compound	case	theory	remark	surface segregation energy from a substitutional site in bulk Ru, solute left at its as-cleaved site (negative if bound) [eV]
Cl at the Σ7 (0001) twist grain boundary in hcp Ru	one solute atom per 1.33 nm²	DFT-r2SCAN	not checked against measurements	-4.78